Computed values

| formula | space group | system | method | result |
|---|---|---|---|---|
| K₂NaIrCl₆ | I4/m, no. 87 | - | r²SCAN+rVV10 shifted to the HSE06 gap | E_onset (direct absorption, α = 1/μm) 3.49 eV; theoretical absorption onset relative to the band gap 0.20 eV; E_onset (direct absorption, α = 10/μm) 5.53 eV; direct-transition absorption coefficient α(589 nm) 0.00 per μm; ideal solar cell efficiency for a 0.5 μm thick absorber with direct absorption only 1.3 % |
| Ca₆Co₂Sn₇ | C2/m, no. 12 | - | DFT-r2SCAN | net spin moment 0.00 μB per atom |
| CaCuO₂ | P2₁/m, no. 11 | - | DFT-r2SCAN | distance between the nearest copper and oxygen atoms 1.85 angstrom; distance between the nearest calcium and oxygen atoms 2.25 angstrom |
| LiPd₂AgH₂ | Cmmm, no. 65 | - | DFT-r2SCAN | CIELAB lightness 73; a* value -5; CIE b* -1; C*ab 5 |
| YAuIn₂ | P4/mmm, no. 123 | - | DFT-r2SCAN | mean Bader atomic volume of yttrium 15.9 Å^3; mean Bader atomic volume of gold 27.6 Å^3; mean Bader atomic volume of indium 23.7 Å^3 |
| Ba₂MgFeO₆ | Fm3̄m, no. 225 | - | r²SCAN+U | ε′(633 nm) 9.6; absorptive part ε2 of the complex permittivity for 633 nm light 2.9 |
| Pd₃SbAs | C2/m, no. 12 | - | DFT-r2SCAN | imaginary part of the dielectric constant due to interband transitions at 3 eV 10; imaginary part of the dielectric constant due to interband transitions at 5 eV 7.5 |
| Ta3WRu | Cmcm | - | DFT-r2SCAN | imaginary part of the dielectric constant due to interband transitions at 3 eV 24; imaginary part of the dielectric constant due to interband transitions at 5 eV 15 |
| VNiRhZn | P4mm, no. 99 | - | DFT-r2SCAN | mean V spin magnetic moment including the spin polarization it induces 2.02 μB |
| MgSbAsO6 | P-31c | - | DFT-r2SCAN | energy separation ΔE to the next valence band 0.00 eV |
| Ca₂ZnAl | P4/mmm, no. 123 | - | DFT-r2SCAN | width of the photon-energy range with hyperbolic dispersion 0.00 eV; average interband ε₂ between 800 and 2500 nm 23 |
| NbMnFeSi | F4̄3m, no. 216 | Fe-57 Mossbauer data | DFT-r2SCAN | Fe isomer shift relative to α-Fe 0.15 mm/s; quadrupolar splitting for Fe 0.00 mm/s |